With PET-OMAD-S (machine-learned potential), we obtain for Sc4AgRh3 (space group Im-3m) a formation energy per atom of -0.80 eV per atom.